NbHf2Si2Ge in Cmmm by r2SCAN => volumetric mass density 9.305 g cm⁻³, mean NN distance 2.660 Å, unit-cell parameter a 3.784 Å, lattice parameter b 4.790 Å, unit-cell edge length c 11.40 Å, ⟨d_NN⟩ (Nb site, 12-fold coordination) 2.895 Å
BiPu4P3 in Pm-3m by PBEsol => volumetric mass density 10.90 g cm⁻³, mean NN distance 2.898 Å, unit-cell parameter a 5.796 Å, ⟨d_NN⟩ (P site, 6-fold coordination) 2.898 Å
Zr3CN2 in P-3m1 by r2SCAN => volumetric mass density 6.991 g cm⁻³, mean NN distance 2.300 Å, unit-cell parameter a 3.218 Å, unit-cell edge length c 16.61 Å
AgScSe2 in C2/m by HSE06 => volumetric mass density 5.406 g cm⁻³, mean NN distance 2.644 Å, unit-cell parameter a 15.52 Å, lattice parameter b 3.972 Å, unit-cell edge length c 6.816 Å, β angle of the conventional unit cell 114.7 degrees [measured: AgScSe2 (orthorhombic, AgErSe2 type, P212121): density 5.33 g/cm³ (X-ray density)]
Al3Cu5Pt4 in P3m1 by r2SCAN => volumetric mass density 12.11 g cm⁻³, mean NN distance 2.511 Å, unit-cell parameter a 4.217 Å, unit-cell edge length c 10.50 Å, average Pt-site bond length (first coordination sphere) 2.754 Å
SnAu5As2 in Immm by r2SCAN => volumetric mass density 13.03 g cm⁻³, mean NN distance 2.692 Å, unit-cell parameter a 3.984 Å, lattice parameter b 5.605 Å, unit-cell edge length c 14.31 Å, average Au-site bond length (first coordination sphere) 2.959 Å
Ca2LaAsO6 in P21/c by r2SCAN => volumetric mass density 4.972 g cm⁻³, mean NN distance 2.003 Å, unit-cell parameter a 5.551 Å, lattice parameter b 5.834 Å, unit-cell edge length c 9.754 Å, β angle of the conventional unit cell 124.4 degrees
Ir3Ag3Co2 in Amm2 by PBEsol => volumetric mass density 15.02 g cm⁻³, mean NN distance 2.574 Å, unit-cell parameter a 2.683 Å, lattice parameter b 11.13 Å, unit-cell edge length c 7.542 Å, ⟨d_NN⟩ (Ir site, 11-fold coordination) 2.694 Å
FeTa5 in Cmmm by r2SCAN => volumetric mass density 15.73 g cm⁻³, mean NN distance 2.722 Å, unit-cell parameter a 4.647 Å, lattice parameter b 13.43 Å, unit-cell edge length c 3.248 Å, ⟨d_NN⟩ (Fe site, 8-fold coordination) 2.751 Å
CuIn4Sb4S in R3m by r2SCAN => volumetric mass density 5.485 g cm⁻³, mean NN distance 2.679 Å, unit-cell parameter a 4.493 Å, unit-cell edge length c 54.14 Å, ⟨d_NN⟩ (Cu site, 4-fold coordination) 2.601 Å
RbCd2Zn2As3 in P-4m2 by r2SCAN => volumetric mass density 5.511 g cm⁻³, mean NN distance 2.751 Å, unit-cell parameter a 4.340 Å, unit-cell edge length c 10.65 Å, ⟨d_NN⟩ (Cd site, 9-fold coordination) 2.952 Å
Ga3B4N4P3 in R3m by r²SCAN+rVV10 => volumetric mass density 4.230 g cm⁻³, mean NN distance 1.812 Å, unit-cell parameter a 2.975 Å, unit-cell edge length c 61.66 Å, average Ga-site bond length (first coordination sphere) 1.905 Å
RbLi2YCl6 in R-3 by PBEsol => volumetric mass density 2.349 g cm⁻³, mean NN distance 2.612 Å, unit-cell parameter a 6.483 Å, unit-cell edge length c 23.36 Å, ⟨d_NN⟩ (Y site, 6-fold coordination) 2.617 Å
MgMn4S3Se2 in R3m by r2SCAN (remark: not the ground state) => volumetric mass density 3.474 g cm⁻³, mean NN distance 2.471 Å, unit-cell parameter a 4.066 Å, unit-cell edge length c 49.90 Å, ⟨d_NN⟩ (Mn site, 4-fold coordination) 2.500 Å
carbon disulfide in Pbcn by HSE06+D3 => volumetric mass density 1.389 g cm⁻³, mean NN distance 1.542 Å, unit-cell parameter a 6.097 Å, lattice parameter b 8.007 Å, unit-cell edge length c 7.459 Å, average S-site bond length (first coordination sphere) 1.542 Å [measured: CS2 (Cmce): density 1.554 g/cm³]
Al3P2As in C2/m, ordered variant in C2/m by r2SCAN => volumetric mass density 3.605 g cm⁻³, mean NN distance 2.523 Å, unit-cell parameter a 6.245 Å, lattice parameter b 10.81 Å, unit-cell edge length c 6.306 Å, β angle of the conventional unit cell 109.6 degrees
LaNa3S3 in R-3 by r2SCAN => volumetric mass density 2.812 g cm⁻³, mean NN distance 2.736 Å, unit-cell parameter a 7.770 Å, unit-cell edge length c 20.60 Å, ⟨d_NN⟩ (S site, 6-fold coordination) 2.829 Å
Ni2ZrSc3 in P4/mmm by r2SCAN => volumetric mass density 5.196 g cm⁻³, mean NN distance 2.801 Å, unit-cell parameter a 3.169 Å, unit-cell edge length c 10.93 Å, ⟨d_NN⟩ (Ni site, 13-fold coordination) 2.893 Å
CBr4 in Fdd2 by r²SCAN+D3(BJ) => volumetric mass density 3.515 g cm⁻³, mean NN distance 1.944 Å, unit-cell parameter a 11.22 Å, lattice parameter b 19.75 Å, unit-cell edge length c 5.656 Å, average Br-site bond length (first coordination sphere) 1.945 Å [measured: CBr4 (C2/c): density 3.42 g/cm³]
CdCsAs3O6 in R3 by PBEsol => volumetric mass density 4.296 g cm⁻³, mean NN distance 1.907 Å, unit-cell parameter a 9.737 Å, unit-cell edge length c 7.995 Å, ⟨d_NN⟩ (As site, 2-fold coordination) 1.765 Å
Ba2SrO3 in C2/m, C2/m order by HSE06 => volumetric mass density 5.739 g cm⁻³, mean NN distance 2.653 Å, unit-cell parameter a 6.624 Å, lattice parameter b 11.47 Å, unit-cell edge length c 6.627 Å, β angle of the conventional unit cell 109.4 degrees
Zr2Hf4TaMoGe4 in I4mm by PBEsol => volumetric mass density 11.11 g cm⁻³, mean NN distance 2.693 Å, unit-cell parameter a 5.404 Å, unit-cell edge length c 14.98 Å, ⟨d_NN⟩ (Hf site, 8-fold coordination) 2.758 Å
GaNi2W in P4/mmm by r2SCAN => volumetric mass density 12.34 g cm⁻³, mean NN distance 2.527 Å, unit-cell parameter a 2.696 Å, unit-cell edge length c 6.866 Å, ⟨d_NN⟩ (W site, 12-fold coordination) 2.663 Å
Nb6ZrHfN8 in Fmmm by r2SCAN => volumetric mass density 8.870 g cm⁻³, mean NN distance 2.201 Å, unit-cell parameter a 6.301 Å, lattice parameter b 8.881 Å, unit-cell edge length c 12.57 Å, ⟨d_NN⟩ (Nb site, 6-fold coordination) 2.223 Å